Simulation summary

Al₂Ga₃ScN₆ (Cm, monoclinic), substitutional C impurity at the N site (next to 2 Ga and 2 Sc), doped with 5.56% carbon; r²SCAN; lattice parameter along the a axis 11.77 Å; unit cell dimension b 3.203 Å; c-axis lattice parameter 7.655 Å; average distance from the dopant site to its 4 nearest neighbors 2.031 Å; change in cell volume per atom 0.680 %
Sn₃HfO₈ (C2/m, monoclinic), substitutional N impurity at the O site (site 3 of 3), doped with 6.25% nitrogen; PBE; lattice parameter along the a axis 9.717 Å; unit cell dimension b 6.502 Å; c-axis lattice parameter 4.857 Å; average distance from the dopant site to its 3 nearest neighbors 2.131 Å; change in cell volume per atom 0.941 %
wurtzstannite AZTS, substitutional Br impurity at the S site (site 1 of 3), 1/16 substitution; r²SCAN; lattice parameter along the a axis 7.916 Å; unit cell dimension b 7.166 Å; c-axis lattice parameter 6.635 Å; average distance from the dopant site to its 4 nearest neighbors 2.810 Å; change in cell volume per atom 2.433 %
Al8As7Bi (Pmm2), Ga substituting for Al (site 4 of 6), 1 in 16; PBEsol; lattice parameter along the a axis 4.076 Å; unit cell dimension b 8.158 Å; c-axis lattice parameter 11.50 Å; average distance from the dopant site to its 4 nearest neighbors 2.490 Å; change in cell volume per atom -0.040 %
IrRu₅ (R32, rhombohedral); r²SCAN; lattice parameter along the a axis 4.701 Å; c-axis lattice parameter 12.85 Å
Sr2ZrTiO6 (I4/m), La substituting for Sr, 25% La; r²SCAN; lattice parameter along the a axis 5.656 Å; c-axis lattice parameter 8.133 Å; average distance from the dopant site to its 12 nearest neighbors 2.819 Å; change in cell volume per atom 0.410 %
zinc-blende SiGe (F-43m), As substituting for Ge, 1 in 16; r²SCAN; lattice parameter along the a axis 5.553 Å; average distance from the dopant site to its 4 nearest neighbors 2.440 Å; change in cell volume per atom -0.279 %
NiTiGeSi (Pmn2₁, orthorhombic); PBE; lattice parameter along the a axis 3.874 Å; unit cell dimension b 5.661 Å; c-axis lattice parameter 5.098 Å; volumetric mass density 6.158 g/cc; mean nearest-neighbour (NN) spacing 2.434 Å; minimum interatomic distance 2.347 Å